Simulation summary

[hybrid DFT (HSE06)] Rb4Si5O12 [P42/n]: calculated electronic band gap = 6.28 eV
[DFT (r2SCAN)] BeLi2BCN [P-6m2]: calculated electronic band gap = 1.28 eV
[DFT (r2SCAN)] Tl3TeO6(3-1-21) slab [R3]: surface energy γ = 0.31 J m-2
[DFT (r2SCAN)] Mg2AlSbN4 [I-4]: bulk modulus K = 147 GPa
[DFT (r2SCAN)] V2PbSrLi2O8 [Pc]: enthalpy of formation = -2.57 eV atom⁻¹
[r²SCAN+rVV10] Rh2AlGe2 [P3m1]: net magnetization = 0.00 Bohr magnetons per atom
[DFT (PBEsol)] Mo3Zr3GeC5 [R3m]: bulk modulus K = 256 GPa
[DFT (PBEsol)] Nb2Ge [P4/nmm]: D_calc = 8.51 g cm⁻³, formation energy ΔEcp relative to the most competing phases = 78 meV/atom, density of states at the Fermi level = 0.55 per eV per atom
[DFT (r2SCAN)] delafossite AlCuO2 [R-3m]: net magnetization = 0.00 Bohr magnetons per atom
[hybrid DFT (HSE06)] IrNaO2 [R-3m]: calculated Eg (direct) = 3.49 eV
[HSE06+D3] TcNbS4 [Pmma]: net magnetization = 0.00 Bohr magnetons per atom
[DFT (r2SCAN)] Ni3Sb [Pm-3m]: shear modulus = 71.4 GPa, modulus of elasticity = 190 GPa
[r²SCAN+rVV10] KRbSi6As6 [Pm]: D_calc = 3.43 g cm⁻³, formation energy ΔEcp relative to the most competing phases = 28 meV/atom, cohesive energy Ec = 3.80 eV atom⁻¹
[DD-r²SCANH with spin-orbit coupling] TeSe [P3221]: Eg^dir − Eg (DD-r2SCANH) = 0.03 eV
[r²SCAN+rVV10] Sn3Ge2Te5 [R3m]: D_calc = 6.27 g cm⁻³, cohesive energy Ec = 3.25 eV atom⁻¹
[r²SCAN, from the optical spectrum] IrLa3 [Pnma]: ħω_p (Drude) = 2.04 eV
[DFT (PBEsol)] Ti4Lu3NdO14 [R32] (remark: 4f moments left out): net magnetization = 0.00 Bohr magnetons per atom
[r²SCAN+rVV10] BeMgSe2 [R3m]: net magnetization = 0.00 Bohr magnetons per atom
[DFT (r2SCAN)] In2Cu2Pd5 [Cmmm]: formation energy ΔEcp relative to the most competing phases = 27 meV/atom, density of states at the Fermi level = 0.26 per eV per atom
[r²SCAN+U] Na4CaFe3P4O16 [P2/m]: D_calc = 3.53 g cm⁻³, formation energy ΔEcp relative to the most competing phases = 16 meV/atom
[DFT (r2SCAN)] WS2 [P63/mmc]: clamped-ion permittivity ε∞ computed with the r2SCAN functional = 11.34 [observed: WS2 (3R, R3m): electronic permittivity 19 (in the basal plane, 298 K, derived from reflectance at 0.83 um)]
[hybrid DFT (HSE06)] VOF [I4/m], temperature: 300: HSE06-BTE ratio of four-phonon to total scattering for heat-conducting modes at T = 300 K = 4.0 %, phonon mean free path at which the normalized cumulative κL reaches 0.5 (BTE with HSE06, T = 300 K) = 28.1 nm
[r²SCAN+rVV10] BiPbBa2O6 [R-3]: lowest principal plasma energy = 3.42 eV, middle principal plasma frequency normalised by the highest = 0.97, solar absorptivity of a planar surface = 66 %, luminous transmittance in daylight (200 nm film) = 31 %, negative of the ratio of the real to the imaginary part of the permittivity at 555 nm = 0.00, R at 555 nm = 10 %
[DFT (r2SCAN)] c-Zr3N4(110) slab: surface energy γ = 2.23 J m-2
[r²SCANh] PrNdW2N6 [Pc] (remark: 4f moments left out): net magnetization = 0.00 Bohr magnetons per atom
[HSE06+D3] NOBF4 [Pnma]: enthalpy of formation = -1.99 eV atom⁻¹
[rev-vdW-DF2] Sn2ZnCdAs4 [I-4]: enthalpy of formation = -0.14 eV atom⁻¹
[HSEsol] HgMg3Te4 [P-43m]: low-frequency dielectric constant = 9.3
[r²SCAN, quasi-harmonic to first order] AlIr3Y2 [R-3m]: mean linear thermal expansion coefficient at 300 K from r2SCAN = 8.9 ×10⁻⁶ K⁻¹, mean linear CTE (300–1000 K, r2SCAN) = 9.4 ×10⁻⁶ K⁻¹, r2SCAN-calculated mean Grüneisen constant at 300 K = 2.04, (∂P/∂T)_V at 300 K (r2SCAN) = 4.53 MPa/K
[DFT (r2SCAN)] NaSbP2S6 [P21]: V/N = 23.7 Å^3/atom
[DFT (r2SCAN)] Ta2CaO6 [P-31m]: bulk modulus K = 115 GPa
[DFT (r2SCAN)] IrTe2 [Pnma]: shear modulus = 45 GPa, modulus of elasticity = 114 GPa